With r2SCAN+D3(BJ), we obtain for Cs₃NbSeTe₃ (space group R3m, #160) a CBM effective mass of 1.06 mₑ.
With r2SCAN, we obtain for Mg2AgAlS4 (space group I-42m) a CBM effective mass of 0.26 mₑ.
With rMS-RPBEl, we obtain for Cs₄Au₂PBi (space group Amm2, #38) a CBM effective mass of 0.30 mₑ.
With r2SCAN, we obtain for KBSiS4 (space group I-4) a CBM effective mass of 0.81 mₑ.
Calculations on sodium scandium chloride (Na₂ScCl₅) (space group P4/mmm, #123) with r2SCAN+D3(BJ)-ATM+SOC (remark: doubtful) yield a CBM effective mass of 2.81 mₑ.
Calculations on lead lanthanum titanium oxide (PbLa₂TiO₆) (space group P2₁/c, #14) with r2SCAN yield a CBM effective mass of 0.81 mₑ.
With PBEsol, we obtain for CsC₂N₂Br (space group R3̄m, #166) a CBM effective mass of 0.92 mₑ.
Calculations on Cd₂Mn₂SeTe₃ (space group P3m1, #156) with r2SCAN+rVV10 (remark: not the ground state) yield a CBM effective mass of 0.11 mₑ.
With r2SCAN, we obtain for sodium actinium scandium selenide (Na₂AcScSe₄) (space group P2/m, #10) (remark: doubtful) a CBM effective mass of 0.73 mₑ.
With LDA, we obtain for MgGaAlSeSTe₂ (space group P1, #1) a CBM effective mass of 0.19 mₑ.
With r2SCAN, we obtain for barium cadmium oxide (BaCdO₂) (space group P3₁21, #152) a CBM effective mass of 0.42 mₑ.
Calculations on Be2TeSe (space group Cmmm) with HLE16 (remark: doubtful) yield a CBM effective mass of 0.47 mₑ.
Calculations on GaAl₂N₂Sb (space group P2₁, #4) with LDA yield a CBM effective mass of 0.27 mₑ.
With r2SCAN, we obtain for Al₅N₂P₃ (space group R3m, #160) (remark: doubtful: the gap is so narrow that the bands may be inverted) a CBM effective mass of 0.20 mₑ.
Calculations on Na2BiSbSe4 (space group P2/m) with LMBJ yield a CBM effective mass of 0.25 mₑ.
With r2SCAN+rVV10, we obtain for MgLaNO (space group P4/mmm, #123) a CBM effective mass of 0.25 mₑ.